Computed values

Crystal & Space group & Functional & Result \\
\hline
ordered ZnZr$_{0.5}$Ti$_{0.5}$Te$_{3}$ & Pmn2$_{1}$ & r2SCAN+rVV10 & volume per atom 29 Å³/atom \\
FeRuY & Imma & r2SCAN & magnetization M 0.9 Bohr magnetons per atom \\